Simulation summary

BaZnSi (space group P63/mmc, #194) by optB86b-vdW → density of states within about 0.2 eV of the Fermi level 0.295 states/eV per atom
CuBi2VO6 (space group C2/m, #12), on the lattice of CuBi2MnO6 by DFT (PBEsol) → density of states within about 0.2 eV of the Fermi level 0.248 states/eV per atom, largest spin moment on one atom 0.250 μB
PdAuAgIn (space group I-4m2, #119), -2.4% biaxial strain in the (100) plane by hybrid DFT (HSE06) → density of states within about 0.2 eV of the Fermi level 0.286 states/eV per atom, mean Fermi velocity 12.65 10⁵ m/s, energy relative to the unstrained cell 7.418 meV/atom, mean in-plane stress, positive in tension -3.332 GPa
Cu4Zn2Al (space group I4/mmm, #139) by hybrid DFT (HSE06) → density of states within about 0.2 eV of the Fermi level 0.227 states/eV per atom
WMo5 (space group P-3m1, #164) by AM05 → density of states within about 0.2 eV of the Fermi level 0.592 states/eV per atom
PdPt2Sb2 (space group R-3m, #166) by WC → density of states within about 0.2 eV of the Fermi level 0.371 states/eV per atom
ZrTiTe6 (space group Pm, #6) by hybrid DFT (HSE06) → density of states within about 0.2 eV of the Fermi level 0.244 states/eV per atom
CaMgBi (space group I4/mmm, #139) by LDA (VWN) → density of states within about 0.2 eV of the Fermi level 0.247 states/eV per atom
HfRuC (space group P-62m) by DFT (r2SCAN) → density of states within about 0.2 eV of the Fermi level 0.472 states/eV per atom
Ru3Ni3Ge2Si (space group P-62m, #189) by DFT (PBEsol) → density of states within about 0.2 eV of the Fermi level 0.909 states/eV per atom, shear modulus (Hill average) 96.57 GPa, Young's modulus (Hill average) 255.9 GPa, elastic constant C11 359.1 GPa, elastic constant C12 195.4 GPa, elastic constant C13 176.7 GPa
In3TiRh4 (space group P4/mmm, #123) by DFT (r2SCAN) → density of states within about 0.2 eV of the Fermi level 0.444 states/eV per atom
CuSn2 (space group Fm-3m, #225) by rMS-RPBEl (remark: doubtful) → density of states within about 0.2 eV of the Fermi level 0.486 states/eV per atom, mean Fermi velocity 10.89 10⁵ m/s
ZnLaNi2As2 (space group P-3m1, #164) by BLYP → density of states within about 0.2 eV of the Fermi level 0.736 states/eV per atom
LuAsTe (space group P4/nmm, #129) by AM05 → density of states within about 0.2 eV of the Fermi level 0.356 states/eV per atom
MnP-type PtGe (space group Pnma), +3% biaxial strain in the (001) plane by DFT (LDA) → density of states within about 0.2 eV of the Fermi level 0.239 states/eV per atom, energy relative to the unstrained cell 20.03 meV/atom, mean in-plane stress, positive in tension 6.618 GPa
VNi2Al (space group Fm-3m) by LAK → density of states within about 0.2 eV of the Fermi level 0.822 states/eV per atom, mean Fermi velocity 2.568 10⁵ m/s
PdCu2 (space group Fd-3m, #227) by optPBE-vdW → density of states within about 0.2 eV of the Fermi level 0.338 states/eV per atom
CaNiAg (space group Imma, #74) by r2SCAN+rVV10 → density of states within about 0.2 eV of the Fermi level 0.452 states/eV per atom
LaInSi2 (space group P-3m1), -4.5% biaxial strain in the (11-20) plane by hybrid DFT (HSE06) → density of states within about 0.2 eV of the Fermi level 0.277 states/eV per atom, energy relative to the unstrained cell 37.87 meV/atom, mean in-plane stress, positive in tension -6.176 GPa
Ti4P5 (space group I4/m) by MS-B86bl → density of states within about 0.2 eV of the Fermi level 0.345 states/eV per atom
SrPdIn (space group P-6m2, #187) by hybrid DFT (HSE06) → density of states within about 0.2 eV of the Fermi level 0.568 states/eV per atom, mean Fermi velocity 6.599 10⁵ m/s
MgIn3 (space group Pm-3m, #221) by WC → density of states within about 0.2 eV of the Fermi level 0.396 states/eV per atom, mean Fermi velocity 12.54 10⁵ m/s
TiMo2TaSi4 (space group Pmm2, #25) by vdW-DF2 → density of states within about 0.2 eV of the Fermi level 0.609 states/eV per atom
Hf2AlC (space group R3m, #160), on the lattice of Hf2GaC by r2SCAN-L → density of states within about 0.2 eV of the Fermi level 0.269 states/eV per atom, mean Fermi velocity 5.680 10⁵ m/s